DFT results

Task: estimate the r2SCAN+rVV10 result for Zn2(O2)F4 (space group C2/m).
Answer: enthalpy of formation -1.89 eV/atom

Q: What does r2SCAN+rVV10 give for Rb2YP2S7 (space group C2)?
A: The convex hull distance ΔE_hull is 0.0 meV atom⁻¹, the cohesive energy (E_coh) is 4.12 eV/atom and the mass density is 2.96 g cm⁻³.

Task: estimate the r²SCAN result for orthorhombic Co3Rh3Pt2 (space group Pmmm, orthorhombic).
Answer: average partial charge on cobalt by Bader partitioning 0.51 e, average partial charge on rhodium by Bader partitioning -0.10 e and average partial charge on platinum by Bader partitioning -0.62 e

Q: What does r2SCAN+rVV10 give for tetragonal LaMgBi2 (space group P4/mmm, tetragonal)?
A: The average partial charge on lanthanum by Bader partitioning is 1.35 e, the average partial charge on magnesium by Bader partitioning is 1.21 e and the average partial charge on bismuth by Bader partitioning is -1.28 e.

Q: What does r²SCAN give for orthorhombic SrLa2Rh4As4 (space group Pmmm, orthorhombic)?
A: The D(EF) is 0.45 per eV per atom.

Task: estimate the r2SCAN+rVV10 result for rhombohedral Tl3U3ZrS8 (space group R-3m, rhombohedral).
Answer: NN Zr–S separation 2.62 angstrom, NN U–S separation 2.77 angstrom and NN Tl–S separation 3.18 angstrom

Task: estimate the r²SCAN result for tetragonal VGeAs (space group P4/nmm, tetragonal).
Answer: mean energy of the filled arsenic 4s states measured from the Fermi level -11.29 eV, number of 4p electrons per arsenic atom in filled states 3.5 and mean energy of the filled arsenic 4p states measured from the Fermi level -3.72 eV

Task: estimate the r²SCAN result for tetragonal La2Co3IrSi4 (space group P-4m2, tetragonal).
Answer: NN Co–Si separation 2.29 angstrom, NN Ir–Si separation 2.35 angstrom and NN La–Si separation 3.16 angstrom

Q: What does r2SCAN+U give for monoclinic RbMnMo2O8 (space group C2/m, monoclinic)?
A: The total magnetic moment per atom is 0.00 μB per atom.

Task: estimate the r2SCAN+U result for tetragonal EuZnSbF (space group P4/nmm, tetragonal).
Answer: mean Eu spin moment together with the spin it induces in its surroundings 6.99 μ_B

Q: What does r²SCAN give for trigonal ordered Cs1.5K0.5ZnH4 (space group P-3m1, trigonal)?
A: The electron DOS effective mass is 0.84 m_0, the Nc at 300 K is 1.9e+19 cm⁻³, the CB1–CB2 separation is 0.38 eV, the hole effective mass mp* is 1.5 m_0, the density-of-states mass md* for holes is 1.9 m_0 and the VB effective density of states at 300 K is 6.7e+19 cm⁻³.

Q: What does r2SCAN+rVV10 give for monoclinic ordered SnSe0.25S0.75 (space group Pm, monoclinic)?
A: The CB effective mass mn* within the layers is 0.21 m_0, the electron DOS effective mass is 0.48 m_0, the Nc at 300 K is 8.3e+18 cm⁻³, the CB1–CB2 separation is 0.66 eV, the hole effective mass mp* is 0.58 m_0 and the in-plane hole effective mass is 0.39 m_0.